Computed values

* Zn2HgK2SiTe6 (space group C2/c), temperature: 300: DFT-r2SCAN lattice thermal conductivity along c at 300 K by the Boltzmann equation in r2SCAN 0.20 W/(m K)